First-principles data

r2SCAN+SOC gives Lu substituting for La in LaCo2 in P6/mmm (1 in 8) a density of states N(E) averaged over approximately EF ± 0.4 eV of 0.719 states/eV per atom, a cell spin magnetic moment of 17.57 μ_B, a max. atomic spin moment ms of 1.403 μ_B and a largest single-atom μ_orb (magnitude) of 0.054 μ_B.

AM05 predicts that substitutional zirconium on the lutetium site in Ba2Lu2O5 in P4/mmm, tetragonal (1 out of 8) has a cell spin magnetic moment of 0.977 μ_B and a max. atomic spin moment ms of 0.083 μ_B.

r²SCAN predicts that Sr2MnGe2OS6 in P-42_1m, tetragonal (remark: not the ground state) has a max. atomic spin moment ms of 4.336 μ_B.

HSE12s+SOC gives an In2Sn7(10-10) slab in P-31m, trigonal (9.8 Å slab) a calculated band gap Eg of 0.00 eV.

r²SCAN gives MgAu2Ga in P6_3/mmc, hexagonal a ΔHf of -0.44 eV/atom.

HSE06 gives Hf4FePt in P4/mcc a calculated band gap Eg of 0.00 eV.

SOGGA11 predicts that a neutral carbon-site vacancy (site 1 of 5) in TiSi3TaC5 in P3m1, trigonal (40-atom host supercell) has a density of states N(E) averaged over approximately EF ± 0.4 eV of 0.206 states/eV per atom.

PBEsol predicts that HfCu2Si2 in I4/mmm, tetragonal has a density of states N(E) averaged over approximately EF ± 0.4 eV of 0.273 states/eV per atom.

PBEsol predicts that a TiAg2(10-11) slab in P6/mmm, hexagonal (4.5 Å slab) has a surface formation energy of 1.38 J/m2.

rVV10 predicts that Cu2MoBr6 in R-3, rhombohedral has a density of states N(E) averaged over approximately EF ± 0.2 eV of 0.530 states/eV per atom, a spin polarisation in the vicinity of the Fermi level of 97.86 %, a Hill-averaged shear modulus GH of 8.11 GPa, a Hill-averaged Young's modulus of 21.80 GPa, a C11 of 44.84 GPa and a C12 of 26.55 GPa.

r2SCAN+SOC predicts that Cs2GeBr6 in Fm-3m, cubic has an effective mass of electrons of 0.52 mₑ.

r²SCAN gives Zr4Sn2CN in P-3m1, trigonal an a-axis lattice constant of 3.341 Å and a unit-cell parameter c of 14.63 Å.

PBEsol gives K2SnSeTe in P2_1/m, monoclinic a ΔHf of -0.82 eV/atom.

rev-vdW-DF2 gives Ir4Pt5 in I4/mmm, tetragonal a density of states N(E) averaged over approximately EF ± 0.4 eV of 1.388 states/eV per atom.

HSE06 predicts that a ZnSb2(001) slab in P2_1/c, monoclinic (12.9 Å slab) has a surface formation energy of 0.48 J/m2.

r2SCAN+rVV10 gives UOs2 in P6_3/mmc, hexagonal a ΔHf of -0.07 eV/atom.

HISS predicts that a EuC2(100) slab in I4/mmm, tetragonal (5.7 Å slab) has an E_vac − EF of 3.15 eV.

optB86b-vdW predicts that ScMnGe in P4/nmm, tetragonal has a net spin moment of 0.71 μB per atom.

HSE06 predicts that a SrLa2Ag(110) slab in P4mm, tetragonal (5.3 Å slab) has a calculated band gap Eg of 0.00 eV.

HSE06 predicts that substitutional magnesium on the copper site in SrCu4As2 in P4_2/mnm, tetragonal (1 out of 16) has a density of states N(E) averaged over approximately EF ± 0.4 eV of 0.135 states/eV per atom.

r²SCAN predicts that an YRhIn(10-10) slab in P-62m, hexagonal (12.8 Å slab) has an E_vac − EF of 3.30 eV.

PBEsol gives substitutional sulfur on the antimony site (site 6 of 7) in In2Al6AsSb7 in P3m1, trigonal (1 out of 28) (remark: doubtful: the moment doesn't fit the electron count, so bands are partly filled on this k-mesh) a cell spin magnetic moment of 0.556 μ_B and a max. atomic spin moment ms of 0.035 μ_B.

PBEsol predicts that the (001) surface of DyPtGa in Pnma (3.8 Å film) has a density of states N(E) averaged over approximately EF ± 0.2 eV of 2.877 states/eV per atom, a spin polarisation in the vicinity of the Fermi level of -82.41 % and a max. atomic spin moment ms of 4.566 μ_B.

r2SCAN+SOC gives a neutral Nb-on-Mo antisite (site 3 of 6) in TiNbMo14 in Cmmm (32-atom cell, from the pure elements) (remark: doubtful: it includes the strain energy of another functional's geometry) an E_f of 0.03 eV.